First-principles data

rev-vdW-DF2 run on Hg2I2ClF in Cm finished: formation enthalpy = -0.64 eV atom⁻¹
GGA-PBE run on Ru3ZrC in Pm-3m finished: formation enthalpy = -0.34 eV atom⁻¹
r²SCAN run on Tc7Ge in P-6m2 finished: formation enthalpy = -0.01 eV atom⁻¹
r²SCAN run on Pt3Ni3NbSc in P63/mmc finished: formation enthalpy = -0.66 eV atom⁻¹
r²SCAN run on SrHgS4C4N4 in I222 finished: formation enthalpy = -0.12 eV atom⁻¹
r2SCAN+rVV10 run on SbSiTe3 in R-3 finished: formation enthalpy = -0.14 eV atom⁻¹
r2SCAN+rVV10 run on Na3SbSe3 in P213 finished: formation enthalpy = -0.99 eV atom⁻¹
r²SCAN run on Mo2P3 in P63/mmc finished: formation enthalpy = -0.44 eV atom⁻¹
r²SCAN run on NiYCaH5 in Ama2 finished: formation enthalpy = -0.63 eV atom⁻¹
r²SCAN run on Pb2ScLu3Po2 in R3m finished: formation enthalpy = -0.82 eV atom⁻¹
r²SCAN run on NaVO3 in R3m finished: formation enthalpy = -2.43 eV atom⁻¹; vs lab value: NaVO3 (C2/c): formation enthalpy -1145.8 kJ/mol (298 K)
r²SCAN run on BiPbLa6 in Fm-3m finished: formation enthalpy = -0.55 eV atom⁻¹